Bi2F6O2 [Cmce, no. 64] by r2SCAN+rVV10 -> average electron effective mass 7.80 m₀